Calculated properties

GaKOTe (Pmm2, #25) by PBEsol+D3(BJ) (remark: doubtful: the k-mesh, or the interpolation on it, may be too coarse) -> density of electronic states g(E) within roughly 0.4 eV on either side of the Fermi level 0.167 states/eV per atom
L12 AgPt3 by DFT (PBEsol) -> density of electronic states g(E) within roughly 0.4 eV on either side of the Fermi level 0.879 states/eV per atom